| Crystal | System | Theory | Remark | Relative energy of the initial configuration (zero: neutral passivated defect alone + gaseous H2O) [eV] | E_TS − [E(neutral passivated site) + E(H2O, gas)] [eV] | Relative energy of the final state (zero = neutral passivated site alone + H2O gas) [eV] |
|---|---|---|---|---|---|---|
| Si_2O≡Si dangling bond near the Si(001)/HfSiO4 interface | 0.6 Å into the Si from interface 2, the lower (001) face of Si against HfSiO4, total charge 0, reaction: Si-H + H2O → Si-OH + H2 | HSE | one path at one site in one model; not checked against measurements | -0.53 | 1.13 | -0.32 |